## MgGe2I6 in C2/m, sheet, 1 layer
MS0 results
E_vac − E_VBM: 5.93 eV